Ba₄AsPBr₂ (P2/m) | r2SCAN+rVV10 | 5p-projected electron count per Ba site in the occupied bands 6.0 | centre of gravity of the occupied Ba 5p states with respect to the top of the valence band -12.86 eV | 4s-projected electron count per As site in the occupied bands 1.8 | centre of gravity of the occupied As 4s states with respect to the top of the valence band -8.27 eV | 4p-projected electron count per As site in the occupied bands 5.0 | centre of gravity of the occupied As 4p states with respect to the top of the valence band -0.34 eV
C₁₆H₂₀N₂OS (P1̄) | r2SCAN+rVV10 | 2p-projected electron count per C site in the occupied bands 2.8 | centre of gravity of the occupied C 2p states with respect to the top of the valence band -4.59 eV | 1s-projected electron count per H site in the occupied bands 0.7 | centre of gravity of the occupied H 1s states with respect to the top of the valence band -4.91 eV | 2p-projected electron count per O site in the occupied bands 4.7 | centre of gravity of the occupied O 2p states with respect to the top of the valence band -3.21 eV
barium copper germanide (Ba₂CuGe) (R3m) | r2SCAN+rVV10 | 5p-projected electron count per Ba site in the occupied bands 6.0 | occupied Ba 5p band center relative to the Fermi level -14.18 eV | 3d-projected electron count per Cu site in the occupied bands 9.8 | occupied Cu 3d band center relative to the Fermi level -3.03 eV | 4s-projected electron count per Ge site in the occupied bands 1.7 | occupied Ge 4s band center relative to the Fermi level -8.07 eV
C₁₅H₁₅BrN₂O₃ (P1̄) | r2SCAN+rVV10 | 2p-projected electron count per C site in the occupied bands 2.7 | centre of gravity of the occupied C 2p states with respect to the top of the valence band -4.96 eV | 1s-projected electron count per H site in the occupied bands 0.7 | centre of gravity of the occupied H 1s states with respect to the top of the valence band -5.19 eV | 2p-projected electron count per O site in the occupied bands 4.6 | centre of gravity of the occupied O 2p states with respect to the top of the valence band -3.10 eV
radium hafnium selenide (RaHfSe₃) (C2/m) | r2SCAN+rVV10 | 5d-projected electron count per Hf site in the occupied bands 2.7 | 4p-projected electron count per Se site in the occupied bands 4.8 | centre of gravity of the occupied Se 4p states with respect to the top of the valence band -2.28 eV
rubidium magnesium vanadium oxide (RbMgVO₄) (F4̄3m) | r²SCAN | 4p-projected electron count per Rb site in the occupied bands 6.0 | centre of gravity of the occupied Rb 4p states with respect to the top of the valence band -9.55 eV | 3d-projected electron count per V site in the occupied bands 2.9 | centre of gravity of the occupied V 3d states with respect to the top of the valence band -2.87 eV | 2p-projected electron count per O site in the occupied bands 5.1 | centre of gravity of the occupied O 2p states with respect to the top of the valence band -1.74 eV
Fe-langasite NbFe₃Sr₃Si₂O₁₄ | r2SCAN+U | 3d-projected electron count per Fe site in the occupied bands 5.7 | centre of gravity of the occupied Fe 3d states with respect to the top of the valence band -5.18 eV | 4d-projected electron count per Nb site in the occupied bands 2.5 | centre of gravity of the occupied Nb 4d states with respect to the top of the valence band -3.64 eV | 3p-projected electron count per Si site in the occupied bands 0.9 | centre of gravity of the occupied Si 3p states with respect to the top of the valence band -3.82 eV
Y4In2O (I4/mmm) | r²SCAN | 2p-projected electron count per O site in the occupied bands 4.9 | occupied O 2p band center relative to the Fermi level -6.13 eV
Ni₈Ge₂Si (C2/m) | r²SCAN | 3d-projected electron count per Ni site in the occupied bands 8.9 | occupied Ni 3d band center relative to the Fermi level -1.99 eV | 4s-projected electron count per Ge site in the occupied bands 1.5 | occupied Ge 4s band center relative to the Fermi level -9.94 eV | 4p-projected electron count per Ge site in the occupied bands 3.1 | occupied Ge 4p band center relative to the Fermi level -4.69 eV
TiTl₂Br₂Cl₄ (C2/m) | r2SCAN+rVV10 | 6s-projected electron count per Tl site in the occupied bands 2.0 | centre of gravity of the occupied Tl 6s states with respect to the top of the valence band -3.09 eV | 6p-projected electron count per Tl site in the occupied bands 0.7 | 3d-projected electron count per Ti site in the occupied bands 2.4 | 4p-projected electron count per Br site in the occupied bands 5.3 | centre of gravity of the occupied Br 4p states with respect to the top of the valence band -1.48 eV
scandium manganese germanide (ScMn₃Ge₂) (P6₃/mmc) | r²SCAN | 4p-projected electron count per Ge site in the occupied bands 3.5 | occupied Ge 4p band center relative to the Fermi level -3.39 eV
Li-Mg-Pt-Al compound Li₄MgPt₂Al (P4̄m2) | r²SCAN | 5d-projected electron count per Pt site in the occupied bands 9.4 | occupied Pt 5d band center relative to the Fermi level -3.33 eV | 3p-projected electron count per Al site in the occupied bands 2.6 | occupied Al 3p band center relative to the Fermi level -3.04 eV
tantalum selenide (Ta₂Se₃) (C2/m) | r2SCAN+rVV10 | 5d-projected electron count per Ta site in the occupied bands 4.0 | occupied Ta 5d band center relative to the Fermi level -2.94 eV | 4p-projected electron count per Se site in the occupied bands 4.3 | occupied Se 4p band center relative to the Fermi level -3.79 eV
potassium lanthanum plutonium telluride (K₄La₃PuTe₈) (R3̄m) | r2SCAN+rVV10 | 5f-projected electron count per Pu site in the occupied bands 5.3 | centre of gravity of the occupied Pu 5f states with respect to the top of the valence band -0.65 eV | 5s-projected electron count per Te site in the occupied bands 1.7 | centre of gravity of the occupied Te 5s states with respect to the top of the valence band -10.02 eV | 5p-projected electron count per Te site in the occupied bands 4.8 | centre of gravity of the occupied Te 5p states with respect to the top of the valence band -1.62 eV
titanium vanadium oxide (TiV₃O₈) (P1) | r2SCAN+U | 3d-projected electron count per Ti site in the occupied bands 1.9 | centre of gravity of the occupied Ti 3d states with respect to the top of the valence band -4.82 eV | 3d-projected electron count per V site in the occupied bands 2.9 | centre of gravity of the occupied V 3d states with respect to the top of the valence band -4.11 eV | 2p-projected electron count per O site in the occupied bands 4.9 | centre of gravity of the occupied O 2p states with respect to the top of the valence band -4.43 eV
InPu2F8 (Cm) | r2SCAN+U | 5s-projected electron count per In site in the occupied bands 1.8 | occupied In 5s band center relative to the Fermi level -1.80 eV | 5p-projected electron count per In site in the occupied bands 0.4 | occupied In 5p band center relative to the Fermi level -5.41 eV | 6d-projected electron count per Pu site in the occupied bands 1.0 | occupied Pu 6d band center relative to the Fermi level -6.14 eV